Calculations on CdBeS₂ (#122) with G0W0 from r2SCAN yield a calculated Eg^G₀W₀ of 4.00 eV.
With r2SCAN+rVV10, we obtain for Bi₄As₃S (#6) an E_f of -0.06 eV atom⁻¹.
Calculations on HfTi5C4 (C2/m) with r2SCAN yield a bulk modulus K of 181 GPa.
Calculations on the (01-15) surface of Ti8C5 (R-3m) with r2SCAN yield a surface formation energy of 2.55 J/m².
With r2SCAN+rVV10, we obtain for Hg3Cd8CrTe12 (P1) a density of 6.24 g/cm^3, a ΔE vs. competing phases of 49 meV/atom and an atomization energy per atom of 2.32 eV atom⁻¹.
With r2SCAN+rVV10, we obtain for Pb₁₅IrTe₂₄ (#1) a cell volume per atom of 33.3 Å^3/atom.
Calculations on SrPdCd₂ (#63) with r2SCAN yield a bulk modulus K of 49 GPa.
With HSEsol, we obtain for In₃₁PTe₃₂S₁₆ (#8) an E_f of -0.44 eV atom⁻¹.
With r2SCAN+rVV10, we obtain for 3R-NbS₂ a rigidity modulus of 31 GPa and an E of 78 GPa.
Calculations on a (100)-oriented surface of SrCaSn (#62) with r2SCAN yield a surface formation energy of 0.64 J/m².
With PBEsol, we obtain for CuNbO₃ (#12) a rigidity modulus of 21 GPa and an E of 55 GPa.
With r2SCAN, we obtain for a (110)-oriented surface of Li₂HgHfF₈ (#82) a surface formation energy of 0.47 J/m².
With vdW-DF3-opt2, we obtain for TiTe3 (P21/m) an E_f of -0.51 eV atom⁻¹.
Calculations on a neutral vacancy on the In sublattice in Ti₃NbIn₂N₂ (#156) with LDA yield a vacancy-induced change in total magnetic moment of 0.00 Bohr magnetons.
With r2SCAN, we obtain for a (22-3)-oriented surface of Cu₂ZnSiTeSe₃ (#8) a surface formation energy of 0.42 J/m².
Calculations on a (001)-oriented surface of Sr₂InTaO₆ (#87) with r2SCAN yield a surface formation energy of 1.28 J/m².